DFT results

Q: What does r²SCAN give for hexagonal PbHOBr (space group P63mc)?
A: The energy of formation is -1.18 eV per atom.